First-principles data

rhombohedral InSe, under uniaxial strain of +2% in the [1-100] direction, other dimensions fixed
functional: rev-vdW-DF2
remark: doubtful: the gap is so narrow that the bands may be crossed or inverted
calculated lowest direct bandgap: 0.069 eV
lab value: unstrained InSe (rhombohedral, R3m): smallest direct gap = 1.35 eV